{"formula": "V₇TiO₁₂", "sg": "P1, no. 1", "xc": "r2SCAN+U and HSE06", "remark": "signs depend on the cell's orientation", "d21 [pC/N]": -1.1, "d22 [pC/N]": -1.9, "d23 [pC/N]": 1.3, "d24 [pC/N]": -0.6, "d25 [pC/N]": 13.4, "d26 [pC/N]": 6.7}
{"formula": "Na10SrSn12", "sg": "I-43m", "xc": "DFT (r2SCAN)", "remark": "signs depend on the cell's orientation", "d14 [pC/N]": -10.0}
{"formula": "VHfSc₂O₆", "sg": "R3, no. 146", "xc": "r2SCAN+U and HSE06", "remark": "signs depend on the cell's orientation", "d11 [pC/N]": 1.1, "d14 [pC/N]": 1.8, "d15 [pC/N]": -2.0, "d22 [pC/N]": -0.4, "d31 [pC/N]": -0.5, "d33 [pC/N]": 1.0}
{"formula": "Cu2CdSiS4", "sg": "I-42m", "xc": "DFT (r2SCAN)", "remark": "signs depend on the cell's orientation", "d14 [pC/N]": -7.7, "d36 [pC/N]": -4.2}
{"formula": "In4SnS8", "sg": "R3m", "xc": "DFT (r2SCAN)", "remark": "signs depend on the cell's orientation", "d15 [pC/N]": -3.8, "d22 [pC/N]": 0.2, "d31 [pC/N]": -1.7, "d33 [pC/N]": 2.9}
{"formula": "Ca2AgBiS4", "sg": "Fmm2", "xc": "DFT (r2SCAN)", "remark": "signs depend on the cell's orientation", "d15 [pC/N]": 58.5, "d24 [pC/N]": 23.4, "d31 [pC/N]": 7.9, "d32 [pC/N]": -2.9, "d33 [pC/N]": 15.8}
{"formula": "WVMg₂O₆", "sg": "P1, no. 1", "xc": "r2SCAN+U and HSE06", "remark": "signs depend on the cell's orientation", "d11 [pC/N]": -0.3, "d12 [pC/N]": -0.9, "d13 [pC/N]": 0.8, "d14 [pC/N]": -2.9, "d15 [pC/N]": -2.2, "d16 [pC/N]": 0.9}
{"formula": "HgAg₂GeSeS₃", "sg": "Cm, no. 8", "xc": "DFT (r2SCAN)", "remark": "signs depend on the cell's orientation", "d31 [pC/N]": 3.2, "d32 [pC/N]": -2.5, "d33 [pC/N]": -0.3, "d35 [pC/N]": 1.0}